K2NiF4-type CaNdAlO4 (I4mm)
functional: the Bethe-Salpeter equation (on r2SCAN's bands)
binding energy of the lowest singlet exciton by the Bethe-Salpeter equation: 0.429 eV
height of the lowest singlet exciton above the lowest triplet: 27.1 meV
best-polarised oscillator strength of the first bright exciton: 0.3 per nm³
total oscillator strength of the first bright exciton: 0.21 per nm³
separation of the lowest singlet from the first that isn't dark: 0.000 meV
height of the first bright exciton above the lowest singlet: 0.000 meV

tribarium diarsenate (R-3m)
functional: the Bethe-Salpeter equation (on r2SCAN's bands)
binding energy of the lowest singlet exciton by the Bethe-Salpeter equation: 1.150 eV
height of the lowest singlet exciton above the lowest triplet: 461.3 meV
best-polarised oscillator strength of the first bright exciton: 0.3 per nm³
total oscillator strength of the first bright exciton: 0.18 per nm³
separation of the lowest singlet from the first that isn't dark: 0.000 meV
height of the first bright exciton above the lowest singlet: 0.000 meV

NdSiSe3 (P2_1/c)
functional: the Bethe-Salpeter equation (on r2SCAN's bands)
binding energy of the lowest singlet exciton by the Bethe-Salpeter equation: 0.209 eV
height of the lowest singlet exciton above the lowest triplet: 29.7 meV
separation of the lowest singlet from the first that isn't dark: 13 meV

cubic K2LiAlF6
functional: the Bethe-Salpeter equation (on r2SCAN's bands)
binding energy of the lowest singlet exciton by the Bethe-Salpeter equation: 1.747 eV
height of the lowest singlet exciton above the lowest triplet: 302.1 meV
best-polarised oscillator strength of the first bright exciton: 18.7 per nm³
total oscillator strength of the first bright exciton: 18.66 per nm³
separation of the lowest singlet from the first that isn't dark: 418 meV
height of the first bright exciton above the lowest singlet: 418 meV

potassium pentafluorotellurate(IV) (Pbcm)
functional: the Bethe-Salpeter equation (on r2SCAN's bands)
binding energy of the lowest singlet exciton by the Bethe-Salpeter equation: 2.462 eV
height of the lowest singlet exciton above the lowest triplet: 1311.2 meV
best-polarised oscillator strength of the first bright exciton: 2.7 per nm³
total oscillator strength of the first bright exciton: 0.92 per nm³
separation of the lowest singlet from the first that isn't dark: 0.000 meV
height of the first bright exciton above the lowest singlet: 0.000 meV

strontium silicofluoride (R-3m)
functional: the Bethe-Salpeter equation (on r2SCAN's bands)
binding energy of the lowest singlet exciton by the Bethe-Salpeter equation: 1.556 eV
height of the lowest singlet exciton above the lowest triplet: 326.2 meV
best-polarised oscillator strength of the first bright exciton: 14.0 per nm³
total oscillator strength of the first bright exciton: 9.31 per nm³
separation of the lowest singlet from the first that isn't dark: 728 meV
height of the first bright exciton above the lowest singlet: 728 meV

NbSbO4 (Pbcn)
functional: the Bethe-Salpeter equation (on r2SCAN's bands)
binding energy of the lowest singlet exciton by the Bethe-Salpeter equation: 0.290 eV
height of the lowest singlet exciton above the lowest triplet: 31.1 meV
best-polarised oscillator strength of the first bright exciton: 0.5 per nm³
total oscillator strength of the first bright exciton: 0.17 per nm³
separation of the lowest singlet from the first that isn't dark: 64 meV
height of the first bright exciton above the lowest singlet: 64 meV

NbVO5 (Pnma)
functional: the Bethe-Salpeter equation (on r2SCAN's bands)
binding energy of the lowest singlet exciton by the Bethe-Salpeter equation: 0.500 eV
height of the lowest singlet exciton above the lowest triplet: 94.6 meV
separation of the lowest singlet from the first that isn't dark: 0.000 meV